DFT results

AM05 predicts that magnesium silver tin selenide (MgAg2SnSe4) (I-42m) (+1% biaxial strain in the (100) plane) has a strain energy Es of 0.623 meV atom⁻¹ and an average in-plane normal stress (+ tensile, − compressive) of 0.370 GPa.